{"formula": "fluorine-terminated m-HfO2(-111) with a F surface density of 18.3 nm⁻²", "case": "reaction Hf(acac)* + F* + Hacac(g) → Hf(acac)2* + HF(g) at a top Hf atom (originally bonded to 6 F; already out on the surface, 6.3 Å from its lattice site), on a reconstructed surface, cell area 1.31 nm²", "xc": "ωB97M-V//r²SCAN+rVV10", "remark": "not checked against measurements; the surface has many rebuilt forms, and lower ones may exist; the surface is metastable, as it has a lower form", "reaction energy of the ligand's uptake [eV]": -0.89}
{"formula": "α-phase AlF3(11-20)", "case": "reaction Al(NH3)* + NH3(g) → Al(NH3)2* at a top Al atom (originally bonded to 5 F), 1.39 nm² slab cell", "xc": "ωB97M-V//r²SCAN+rVV10", "remark": "not checked against measurements; a state may be metastable", "reaction energy of the ligand's uptake [eV]": -1.36}
{"formula": "β-ZrF4 (100) surface", "case": "reaction Zr(CH3COO)2* + F* + CH3COOH(g) → Zr(CH3COO)3* + HF(g) at a top Zr atom (originally bonded to 6 F), 1.54 nm² slab cell", "xc": "HSE06-D3(BJ)//r²SCAN+rVV10", "remark": "not checked against measurements", "reaction energy of the ligand's uptake [eV]": -0.28}
{"formula": "5-fold site on the GaF3(01-12) surface", "case": "reaction Ga* + en(g) → Ga(en)* (en = ethylenediamine) at a top Ga atom (originally bonded to 5 F), 2.01 nm² slab cell", "xc": "HSE06-D3(BJ)//r²SCAN+rVV10", "remark": "not checked against measurements", "reaction energy of the ligand's uptake [eV]": -3.20}